compound  symmetry  system  method  remark  result  experiment
CdZnSe2(11-20) slab  #156  6.1 Å thick  r²SCAN+D4  -  electron affinity 3.56 eV  -
TaMoS2Te2  #187  -  LDA  -  density of states within about 0.4 eV of the Fermi level 0.525 states/eV per atom  -
gamma-nickel(111) slab  -  5.9 Å thick  LDA  -  magnetic moment 0.72 μB per atom  -
Hg5Se2Te3(11-20) slab  #160  6.9 Å thick  PBE  -  electron affinity 4.44 eV  -
Ge2BiSb3Te8  #8  two-dimensional crystal, 1-layer-thick film  PBEsol  doubtful  electron affinity 4.28 eV  -
NiAg  -  (110) surface slab, approx. thickness 8 Å, Au instead of the outermost Ag  PBEsol  -  work function 5.25 eV  -
AuCuSn8(010) slab  #21  5.8 Å thick  PBEsol  -  work function 3.81 eV  -
PtAl4(110) slab  #87  8.8 Å thick  PBE  -  work function 4.39 eV  -
fluorite-type Al2Cu(110) slab  #225  4.1 Å thick  PBE  -  surface energy 1.22 J/m²  -
rock-salt zinc oxide(110) slab  #225  12.1 Å thick  PET-OMAD-S (machine-learned potential)  -  surface energy 1.57 J/m²  -
ZrHfSe4(100) slab  #119  7.9 Å thick  HSE06  -  electron affinity 4.79 eV  -
Ti2S3Se  #8  two-dimensional crystal, 3-layer slab  LDA  doubtful  ionization energy 6.03 eV  -
wurtzite aluminum nitride(11-20) slab  #186  7.8 Å thick  vdW-DF-cx  -  electron affinity 2.97 eV  AlN (wurtzite, P63mc): electron affinity 1.9 eV (298 K)
NaMgAs(101) slab  #129  11.2 Å thick  PBEsol  -  surface energy 0.81 J/m²  -
TiNbS4  Cmmm  (010) surface, 8.4 Å film  PBE  -  surface energy 0.28 J/m²  -
WMo3S8  #25  neutral Mo_S center (site 3 of 4), supercell size: 24 atoms  rev-vdW-DF2  -  mean outward shift of the defect site's first shell of neighbours -0.066 Å; largest shift of a host atom 0.082 Å  -